Simulation summary

* MgTaC₂ (magnesium tantalum carbide) (space group R-3m): DFT-r2SCAN theoretical density 8.23 g cm⁻³, E_coh per atom 6.22 eV/atom, density of states at the Fermi level 0.353 per eV per atom
* RbCd₄SnAs₂ (rubidium cadmium tin arsenide) (space group R-3m): DFT-PBEsol theoretical density 6.08 g cm⁻³, density of states at the Fermi level 0.19 per eV per atom
* intermetallic Li₂PtSn (space group P4₂/mmc): DFT-r2SCAN theoretical density 8.58 g cm⁻³, E_coh per atom 3.68 eV/atom, density of states at the Fermi level 0.238 per eV per atom
* gallium fluoride (GaF₃) (space group R-3c): DFT-r2SCAN theoretical density 4.53 g cm⁻³, energy above the lowest-energy combination of other phases -1016 meV per atom [measured: density = 4.47 g/cm³ (298 K)]
* LiCuTe (space group P4/nmm): r²SCAN+rVV10 theoretical density 5.84 g cm⁻³, energy above the lowest-energy combination of other phases 37 meV per atom, E_coh per atom 3.34 eV/atom
* 1T-Lu₂CCl₂: r²SCAN+rVV10 theoretical density 7.16 g cm⁻³, energy above the lowest-energy combination of other phases -50 meV per atom, E_coh per atom 5.78 eV/atom
* 1T-TiSe2 (space group P-3m1): DFT-r2SCAN theoretical density 4.93 g cm⁻³, energy above the lowest-energy combination of other phases -47 meV per atom, E_coh per atom 4.54 eV/atom, density of states at the Fermi level 0.15 per eV per atom [measured: density = 5.26 g/cm³ (hexagonal), cohesive energy = 4.49 eV per atom (heats of formation)]
* La₂OC₂N₄ (space group C2/c): DFT-r2SCAN theoretical density 4.96 g cm⁻³, energy above the lowest-energy combination of other phases -2 meV per atom, E_coh per atom 6.48 eV/atom